DFT results

Au5Sn (R32), +0.8% biaxial strain in the (10-10) plane | r2SCAN meta-GGA | density of states within about 0.2 eV of the Fermi level: 0.262 states/eV per atom | mean in-plane stress, positive in tension: 0.777 GPa
inverse perovskite InSc3C | r2SCAN meta-GGA (remark: doubtful) | density of states within about 0.2 eV of the Fermi level: 0.105 states/eV per atom
α-SnO, (001) plane strained biaxially by -1.5% | PBE+D3(BJ) | density of states within about 0.2 eV of the Fermi level: 0.059 states/eV per atom | energy relative to the unstrained cell: 4.537 meV/atom | mean in-plane stress, positive in tension: -2.554 GPa
MoAl (R-3m) | LAK | density of states within about 0.2 eV of the Fermi level: 0.550 states/eV per atom | mean Fermi velocity: 6.298 10⁵ m/s
GeGa2Te4 (I-4m2) | DFT (PBE) | density of states within about 0.2 eV of the Fermi level: 0.580 states/eV per atom
CuCd4As3 (P-6m2), at 1 GPa | DFT (PBEsol) | density of states within about 0.2 eV of the Fermi level: 0.333 states/eV per atom
TiCdSnTe4 (R3m) | vdW-DF-C09 | density of states within about 0.2 eV of the Fermi level: 0.503 states/eV per atom | spin polarisation near the Fermi level: 59.45 % | largest spin moment on one atom: 0.421 μB
GaIn2P2Sb (I4mm), same cell size and shape as In2GaAs2Sb | DFT (PBE) | density of states within about 0.2 eV of the Fermi level: 0.604 states/eV per atom
In2Cu3Ag3 (Pmm2), uniaxial strain ∥ [100]: +2% | DFT (PBEsol) | density of states within about 0.2 eV of the Fermi level: 0.288 states/eV per atom | energy relative to the unstrained cell: 0.658 meV/atom | uniaxial stress, positive in tension: 1.148 GPa
W3Ta5 (P2/m), on the lattice of W3Mo5 | DFT-LDA | density of states within about 0.2 eV of the Fermi level: 0.694 states/eV per atom
alpha-Ti (P63/mmc) | WC | density of states within about 0.2 eV of the Fermi level: 1.130 states/eV per atom | mean Fermi velocity: 2.691 10⁵ m/s
TiGe2 (Immm) | optB88-vdW | density of states within about 0.2 eV of the Fermi level: 0.633 states/eV per atom | mean Fermi velocity: 5.075 10⁵ m/s | energy relative to the Fddd structure: 149.9 meV/atom
AuAg2Pd3 (Amm2) | WC | density of states within about 0.2 eV of the Fermi level: 0.491 states/eV per atom
GeSi2C2Sn (Imm2), (010) plane strained biaxially by -0.75% | TPSS | density of states within about 0.2 eV of the Fermi level: 0.244 states/eV per atom
Ru5Nb2Ta2Ti (P4/mmm), pressure: 7.5 GPa | MS2 | density of states within about 0.2 eV of the Fermi level: 0.864 states/eV per atom
GeIn2S2Te2 (Imm2) | DFT (PBEsol) | density of states within about 0.2 eV of the Fermi level: 0.289 states/eV per atom